Calculated properties

r²SCAN run on amorphous In-Ga-Zn oxide (In:Ga:Zn = 2:2:1), O atom (bonded to 1 In, 1 Ga and 1 Zn; to 2 In, 1 Ga and 1 Zn without the defect; 3.75 Å from the defect) at interstitial H (charge +1; as a hydroxyl; nearest metals Ga at 2.3 Å, Ga at 2.4 Å, Ga at 2.6 Å, Zn at 2.7 Å and In at 2.7 Å) (remark: such values missed their lab check; a learned potential made the glass) finished: ¹⁷O C_Q = 5.16 MHz, η_Q = 0.38
HSE06 + a hydrogenic model with r²SCAN's band mass run on zinc-blende GaAs in F-43m, Be on Ga's site (remark: spin-orbit coupling matters here, and is left out; not checked against measurements) finished: (0/-1) charge transition level above the VBM = 0.03 eV, (0/-1) charge transition level below the CBM = 1.33 eV; vs experimental value: GaAs (F-43m): defect level above the valence band = 0.028 eV (for Be, shallow acceptor); GaAs (zincblende, F-43m): defect level above the valence band = 0.028 eV (for Be, acceptor)
r²SCAN run on monoclinic HfO2 in P21/c, Sc on Hf's site, charge -1 finished: on-site IFC of Sc (softest axis) = 15.0 eV/Å², intermediate principal on-site spring constant k_mid of scandium = 16.3 eV/Å², Sc self-force constant along the stiffest principal axis = 16.8 eV/Å²
CCSD(T)//ωB97X-D3(BJ) run on SiH(C2H4)⁺ (rearranged) + H + 2e⁻ channel in the electron ionization of gas-phase SiH2(C2H4) (remark: not checked against measurements) finished: thermodynamic threshold energy at 0 K = 10.70 eV